Simulation summary

PBE0-D3(BJ)/SMD//B3LYP-D4 with no outer waters and a literature proton hydration energy predicts that [Fe(C6H5O2)(H2O)4]2+ = [Fe(C6H4O2)(H2O)4]+ + H+ (aqueous) (ligand, in any protonation state: catecholate) (remark: the same calculation in ωB97M-V/SMD missed its lab check; the method's mean absolute error on like measurements is 4.1 log units; a ligand is largely a radical, so the oxidation state is only formal) has an ionisation constant pKa at 25 °C of -4.9.
r²SCAN + Boltzmann transport with a constant mean free path gives NiGe2 (Cmce) (r2SCAN structure, axes c < b < a) (remark: this method missed its lab check; the bands' parts of the mean Hall coefficient nearly cancel, so unequal scattering could change even its sign) an ordinary R_H (B ∥ a, B → 0, 295 K) of 4.12 ×10⁻¹⁰ m³/C, an initial slope dρ_H/dB of the ordinary Hall resistivity for B ∥ b at 295 K (negative if electron-like) of -1.11 ×10⁻¹⁰ m³/C, a normal Hall coefficient at 295 K in a weak magnetic field parallel to c (negative for n-type conduction) of -1.61 ×10⁻¹⁰ m³/C and a 295 K ordinary Hall coeff. (low field, avg. over directions, − for electrons, + for holes) of 0.465 ×10⁻¹⁰ m³/C.